formula & method & refractive index approximately perpendicular to (001) at a wavelength of 589 nm & refractive index n along [010] at λ = 589 nm & real part of the refractive index at 589 nm with the electric field 7° off the a axis \\
\hline
double perovskite Sr2GdSbO6 & r2SCAN shifted to the HSE06 gap & 1.92 & 1.92 & 1.93 \\